{"formula": "In-Ga-O in the amorphous phase (In:Ga at. ratio 2:1)", "case": "metal with the most spin at an O vacancy holding one H (charge 0; with one electron trapped on metals)", "xc": "LAK on r2SCAN geometries", "remark": "not checked against measurements; a learned potential made the glass; the isotropic part lacks core polarization; such forms are almost never the stable ones; most sites may ionize in a larger cell; some sites aren't minima in HSE06; some sites have a separate and much higher structure than the next lower charge's", "A_iso for ¹¹⁵In (mean, 5 In sites) [MHz]": 4284, "lowest ¹¹⁵In Fermi contact hyperfine coupling over 5 sites where the metal in question is In [MHz]": 2950, "maximum isotropic ¹¹⁵In hyperfine coupling constant among 5 sites where that atom is In [MHz]": 5660, "1σ spread of ¹¹⁵In A_iso over 5 sites where that metal is In [MHz]": 1174}
{"formula": "amorphous InGaZnO_x (In/Ga/Zn molar ratio 4/2/3)", "case": "In atom (neighbours O at 2.05, 2.06, 2.12, 2.22 and 2.22 Å; nearest metal Zn at 3.11 Å; 2.44 Å from the defect) at an O vacancy with one H 2.8 Å away (charge 0; as H on metal; the missing O was bonded to 2 In and 1 Ga; the metals nearest to the vacant site are Ga at 1.8 Å, Ga at 2.3 Å, In at 2.4 Å, Zn at 2.5 Å and In at 2.9 Å)", "xc": "r²SCAN", "remark": "not checked against measurements; a learned potential made the glass; it may ionize in a larger cell; this method's Ga and In couplings were 30 to 70% too small in two measured radicals; the isotropic part lacks core polarization; this form is never the stable one in HSE06", "isotropic part of the ¹¹⁵In hyperfine tensor [MHz]": -35.6, "¹¹⁵In A-tensor principal value (smallest by absolute value) [MHz]": -32.3, "second-strongest principal hyperfine coupling to the indium-115 nucleus [MHz]": -36.6, "A_max(¹¹⁵In) (hyperfine principal value of largest magnitude) [MHz]": -38.1}
{"formula": "amorphous InGaZnO_x (In/Ga/Zn molar ratio 3/2/1)", "case": "In atom (neighbours O at 2.03, 2.07, 2.14, 2.14 and 2.31 Å; nearest metal In at 3.02 Å; 2.53 Å from the defect) at an O vacancy with one H 3.1 Å away (charge 0; as H on metal; the missing O was bonded to 2 In and 2 Ga; the metals nearest to the vacant site are Zn at 2.2 Å, In at 2.2 Å, In at 2.3 Å, In at 2.5 Å and Ga at 3.6 Å)", "xc": "HSE06 on r2SCAN geometries", "remark": "not checked against measurements; a learned potential made the glass; it may ionize in a larger cell; this method's Ga and In couplings were 30 to 70% too small in two measured radicals; the isotropic part lacks core polarization; this form is never the stable one in HSE06", "isotropic part of the ¹¹⁵In hyperfine tensor [MHz]": 221, "¹¹⁵In A-tensor principal value (smallest by absolute value) [MHz]": 218, "second-strongest principal hyperfine coupling to the indium-115 nucleus [MHz]": 218, "A_max(¹¹⁵In) (hyperfine principal value of largest magnitude) [MHz]": 226}
{"formula": "amorphous InGaZnO_x (In/Ga/Zn molar ratio 1/1/2)", "case": "metal with the most spin at an O vacancy holding one H (charge 0; with one electron trapped on metals)", "xc": "r²SCAN", "remark": "not checked against measurements; a learned potential made the glass; this method's Ga and In couplings were 30 to 70% too small in two measured radicals; the isotropic part lacks core polarization; such forms are almost never the stable ones; most sites may ionize in a larger cell", "A_iso for ¹¹⁵In (mean, 12 In sites) [MHz]": 4103, "lowest ¹¹⁵In Fermi contact hyperfine coupling over 12 sites where the metal in question is In [MHz]": 1971, "maximum isotropic ¹¹⁵In hyperfine coupling constant among 12 sites where that atom is In [MHz]": 5841, "1σ spread of ¹¹⁵In A_iso over 12 sites where that metal is In [MHz]": 1411}
{"formula": "In-Ga-O in the amorphous phase (In:Ga at. ratio 3:1)", "case": "In atom (neighbours O at 2.09, 2.10, 2.12 and 2.14 Å; nearest metal Ga at 3.00 Å; 2.56 Å from the defect) at an O vacancy with one H 3.9 Å away (charge 0; as H on metal; the missing O was bonded to 1 In and 2 Ga; the metals nearest to the vacant site are Ga at 1.4 Å, In at 2.2 Å, In at 2.5 Å, In at 2.6 Å and In at 3.6 Å)", "xc": "r²SCAN", "remark": "not checked against measurements; a learned potential made the glass; this method's Ga and In couplings were 30 to 70% too small in two measured radicals; the isotropic part lacks core polarization; this form is never the stable one in HSE06", "isotropic part of the ¹¹⁵In hyperfine tensor [MHz]": 252, "¹¹⁵In A-tensor principal value (smallest by absolute value) [MHz]": 233, "second-strongest principal hyperfine coupling to the indium-115 nucleus [MHz]": 235, "A_max(¹¹⁵In) (hyperfine principal value of largest magnitude) [MHz]": 287}
{"formula": "In-Zn-O in the amorphous phase (In:Zn at. ratio 2:1)", "case": "In atom (neighbours O at 2.01, 2.07, 2.11 and 2.44 Å; H at 1.82 Å; nearest metal Zn at 2.97 Å; 1.82 Å from the defect) at an O vacancy holding one H (charge 0; as H on metal; the missing O was bonded to 3 In; nearest metals In at 2.1 Å, In at 2.2 Å, In at 2.8 Å, In at 2.9 Å and In at 3.5 Å)", "xc": "r²SCAN", "remark": "not checked against measurements; a learned potential made the glass; the structure isn't a minimum in HSE06; this method's Ga and In couplings were 30 to 70% too small in two measured radicals; the isotropic part lacks core polarization; this form is never the stable one in HSE06", "isotropic part of the ¹¹⁵In hyperfine tensor [MHz]": 64.8, "¹¹⁵In A-tensor principal value (smallest by absolute value) [MHz]": 60.3, "second-strongest principal hyperfine coupling to the indium-115 nucleus [MHz]": 60.8, "A_max(¹¹⁵In) (hyperfine principal value of largest magnitude) [MHz]": 73.3}
{"formula": "amorphous InGaZnO4", "case": "metal with the most spin at an O vacancy holding one H (charge 0; with one electron trapped on metals)", "xc": "r²SCAN", "remark": "not checked against measurements; a learned potential made the glass; this method's Ga and In couplings were 30 to 70% too small in two measured radicals; the isotropic part lacks core polarization; such forms are almost never the stable ones; most sites may ionize in a larger cell; some sites aren't minima in HSE06; some sites ionize in HSE06; some sites have a separate and much higher structure than the next lower charge's", "isotropic part of the ¹¹⁵In hyperfine tensor, mean for the 4 sites bonded to 5 O [MHz]": 2813}
{"formula": "amorphous In-Ga-Zn oxide (In:Ga:Zn = 10:1:1)", "case": "In atom (neighbours O at 2.09, 2.10, 2.18, 2.21, 2.26 and 2.51 Å; nearest metal Zn at 2.96 Å; 6.87 Å from the defect) at an O vacancy holding one H (charge 0; as H on metal; the missing O was bonded to 3 In and 1 Ga; nearest metals Ga at 1.8 Å, In at 2.3 Å, In at 2.5 Å, In at 2.8 Å and In at 3.5 Å)", "xc": "LAK on r2SCAN geometries", "remark": "not checked against measurements; a learned potential made the glass; it may ionize in a larger cell; the isotropic part lacks core polarization; this form is never the stable one in HSE06", "isotropic part of the ¹¹⁵In hyperfine tensor [MHz]": 134, "¹¹⁵In A-tensor principal value (smallest by absolute value) [MHz]": 129, "second-strongest principal hyperfine coupling to the indium-115 nucleus [MHz]": 130, "A_max(¹¹⁵In) (hyperfine principal value of largest magnitude) [MHz]": 143}
{"formula": "amorphous InGaZnO_x (In/Ga/Zn molar ratio 3/1/2)", "case": "In atom (neighbours O at 2.08, 2.08, 2.09, 2.21 and 2.25 Å; nearest metal In at 3.18 Å; 4.88 Å from the defect) at an O vacancy with one H 2.2 Å away (charge 0; as H on metal; the missing O was bonded to 2 In and 1 Ga; the metals nearest to the vacant site are Ga at 1.7 Å, In at 2.0 Å, In at 2.4 Å, Ga at 3.4 Å and Zn at 3.5 Å)", "xc": "HSE06 on r2SCAN geometries", "remark": "not checked against measurements; a learned potential made the glass; this method's Ga and In couplings were 30 to 70% too small in two measured radicals; the isotropic part lacks core polarization; this form is never the stable one in HSE06", "isotropic part of the ¹¹⁵In hyperfine tensor [MHz]": 123, "¹¹⁵In A-tensor principal value (smallest by absolute value) [MHz]": 118, "second-strongest principal hyperfine coupling to the indium-115 nucleus [MHz]": 118, "A_max(¹¹⁵In) (hyperfine principal value of largest magnitude) [MHz]": 132}
{"formula": "amorphous InGaZnO_x (In/Ga/Zn molar ratio 2/3/1)", "case": "In atom (neighbours O at 2.10, 2.10, 2.13, 2.21 and 2.33 Å; nearest metal In at 2.99 Å; 1.94 Å from the defect) at an O vacancy with one H 3.0 Å away (charge 0; as H on metal; the missing O was bonded to 2 In, 1 Ga and 1 Zn; the metals nearest to the vacant site are In at 1.9 Å, In at 2.0 Å, In at 2.6 Å, In at 2.9 Å and In at 3.4 Å)", "xc": "r²SCAN", "remark": "not checked against measurements; a learned potential made the glass; the structure isn't a minimum in HSE06; this method's Ga and In couplings were 30 to 70% too small in two measured radicals; the isotropic part lacks core polarization; this form is never the stable one in HSE06", "isotropic part of the ¹¹⁵In hyperfine tensor [MHz]": 939, "¹¹⁵In A-tensor principal value (smallest by absolute value) [MHz]": 890, "second-strongest principal hyperfine coupling to the indium-115 nucleus [MHz]": 892, "A_max(¹¹⁵In) (hyperfine principal value of largest magnitude) [MHz]": 1034}
{"formula": "amorphous In-Zn oxide (In:Zn = 5:1)", "case": "In atom (neighbours O at 2.10, 2.12, 2.16, 2.18 and 2.22 Å; nearest metal In at 3.07 Å; 2.37 Å from the defect) at an O vacancy with one H 3.6 Å away (charge 0; as H on metal; the missing O was bonded to 4 In; the metals nearest to the vacant site are In at 2.0 Å, In at 2.2 Å, In at 2.4 Å, In at 2.5 Å and In at 3.5 Å)", "xc": "HSE06 on r2SCAN geometries", "remark": "not checked against measurements; a learned potential made the glass; it may ionize in a larger cell; this method's Ga and In couplings were 30 to 70% too small in two measured radicals; the isotropic part lacks core polarization; this form is never the stable one in HSE06", "isotropic part of the ¹¹⁵In hyperfine tensor [MHz]": 142, "¹¹⁵In A-tensor principal value (smallest by absolute value) [MHz]": 139, "second-strongest principal hyperfine coupling to the indium-115 nucleus [MHz]": 139, "A_max(¹¹⁵In) (hyperfine principal value of largest magnitude) [MHz]": 148}
{"formula": "amorphous InGaZnO_x (In/Ga/Zn molar ratio 5/1/6)", "case": "In atom (neighbours O at 2.08, 2.10, 2.18 and 2.35 Å; H at 1.78 Å; nearest metal Zn at 3.07 Å; 1.78 Å from the defect) at an O vacancy with one H 2.7 Å away (charge 0; as H on metal; the missing O was bonded to 2 In and 2 Zn; the metals nearest to the vacant site are In at 2.0 Å, Zn at 2.0 Å, In at 2.2 Å, Zn at 2.7 Å and Ga at 3.6 Å)", "xc": "LAK on r2SCAN geometries", "remark": "not checked against measurements; a learned potential made the glass; the isotropic part lacks core polarization; this form is never the stable one in HSE06", "isotropic part of the ¹¹⁵In hyperfine tensor [MHz]": -130, "¹¹⁵In A-tensor principal value (smallest by absolute value) [MHz]": -113, "second-strongest principal hyperfine coupling to the indium-115 nucleus [MHz]": -136, "A_max(¹¹⁵In) (hyperfine principal value of largest magnitude) [MHz]": -141}
{"formula": "In-Ga-O in the amorphous phase (In:Ga at. ratio 1:5)", "case": "In atom (neighbours O at 2.11, 2.14, 2.16 and 2.19 Å; H at 2.33 Å; nearest metal Ga at 2.85 Å; 2.17 Å from the defect) with the most spin in its sphere at an O vacancy with one H 2.8 Å away (charge 0; as H on metal; the missing O was bonded to 1 In and 2 Ga; the metals nearest to the vacant site are Ga at 2.1 Å, In at 2.2 Å, Ga at 2.6 Å, In at 2.8 Å and Ga at 3.2 Å)", "xc": "r²SCAN", "remark": "not checked against measurements; a learned potential made the glass; this method's Ga and In couplings were 30 to 70% too small in two measured radicals; the isotropic part lacks core polarization; this form is never the stable one in HSE06", "isotropic part of the ¹¹⁵In hyperfine tensor [MHz]": 4606, "¹¹⁵In A-tensor principal value (smallest by absolute value) [MHz]": 4528, "second-strongest principal hyperfine coupling to the indium-115 nucleus [MHz]": 4537, "A_max(¹¹⁵In) (hyperfine principal value of largest magnitude) [MHz]": 4754}
{"formula": "amorphous In-Ga-Zn oxide (In:Ga:Zn = 2:1:3)", "case": "In atom (neighbours O at 2.09, 2.12, 2.18, 2.19 and 2.31 Å; H at 2.06 Å; nearest metal Zn at 3.12 Å; 2.06 Å from the defect) at an O vacancy holding one H (charge 0; as H on metal; the missing O was bonded to 1 In and 2 Zn; nearest metals Zn at 1.9 Å, In at 2.2 Å, Zn at 2.2 Å, In at 2.8 Å and Zn at 3.1 Å)", "xc": "LAK on r2SCAN geometries", "remark": "not checked against measurements; a learned potential made the glass; it may ionize in a larger cell; the isotropic part lacks core polarization; this form is never the stable one in HSE06", "isotropic part of the ¹¹⁵In hyperfine tensor [MHz]": 69.6, "¹¹⁵In A-tensor principal value (smallest by absolute value) [MHz]": 62.5, "second-strongest principal hyperfine coupling to the indium-115 nucleus [MHz]": 63.2, "A_max(¹¹⁵In) (hyperfine principal value of largest magnitude) [MHz]": 83.3}
{"formula": "amorphous In-Zn oxide (In:Zn = 1:5)", "case": "In atom (neighbours O at 2.12, 2.12, 2.21, 2.22, 2.30 and 2.33 Å; nearest metal Zn at 2.97 Å; 4.78 Å from the defect) at an O vacancy with one H 2.1 Å away (charge 0; as H on metal; the missing O was bonded to 4 Zn; the metals nearest to the vacant site are Zn at 1.9 Å, Zn at 2.0 Å, Zn at 2.1 Å, Zn at 2.4 Å and Zn at 2.7 Å)", "xc": "r²SCAN", "remark": "not checked against measurements; a learned potential made the glass; it may ionize in a larger cell; this method's Ga and In couplings were 30 to 70% too small in two measured radicals; the isotropic part lacks core polarization; this form is never the stable one in HSE06", "isotropic part of the ¹¹⁵In hyperfine tensor [MHz]": 149, "¹¹⁵In A-tensor principal value (smallest by absolute value) [MHz]": 149, "second-strongest principal hyperfine coupling to the indium-115 nucleus [MHz]": 149, "A_max(¹¹⁵In) (hyperfine principal value of largest magnitude) [MHz]": 150}
{"formula": "amorphous InGaZnO_x (In/Ga/Zn molar ratio 1/2/1)", "case": "In atom (neighbours O at 2.00, 2.07, 2.16, 2.18 and 2.46 Å; nearest metal Ga at 3.09 Å; 5.09 Å from the defect) at an O vacancy holding one H (charge 0; as H on metal; the missing O was bonded to 2 In and 1 Ga; nearest metals Ga at 2.0 Å, In at 2.1 Å, In at 2.2 Å, In at 3.2 Å and Zn at 3.3 Å)", "xc": "LAK on r2SCAN geometries", "remark": "not checked against measurements; a learned potential made the glass; it may ionize in a larger cell; the isotropic part lacks core polarization; this form is never the stable one in HSE06", "isotropic part of the ¹¹⁵In hyperfine tensor [MHz]": 101, "¹¹⁵In A-tensor principal value (smallest by absolute value) [MHz]": 98.0, "second-strongest principal hyperfine coupling to the indium-115 nucleus [MHz]": 99.0, "A_max(¹¹⁵In) (hyperfine principal value of largest magnitude) [MHz]": 105}